Simulation summary

HISS predicts that V_O with added S near the a-SiO2/a-InGaZnO4 interface (model 2) (0.4 Å from interface 1 on the amorphous SiO2 side) (remark: one site in one model; includes a wider rearrangement of the stack; not checked against measurements) has an energy required to remove the S atom to a free neutral atom at fixed defect charge +2 of 3.21 eV, an energy required to remove the S atom to a free neutral atom at fixed defect charge +1 of 3.63 eV, an energy required to remove the S atom to a free neutral atom at fixed defect charge 0 of 4.35 eV, a detachment energy of sulfur as a free atom when the Fermi level lies at the valence band edge of amorphous InGaZnO4 of 4.91 eV, an energy required to remove the S atom to a free atom, with the Fermi level at midgap of amorphous InGaZnO4 of 3.68 eV and a S binding energy with EF at the conduction band edge of a-InGaZnO4 (free-atom reference, positive = bound) of 4.35 eV.
HISS predicts that missing O atom with S added, near the boundary of amorphous Al2O3 on amorphous InGaZnO4 (0.6 Å from interface 1 on the amorphous Al2O3 side) (remark: one site in one model; a lower structure may be missing; not checked against measurements) has a S binding energy with EF at the conduction band edge of a-InGaZnO4 (free-atom reference, positive = bound) of 2.54 eV.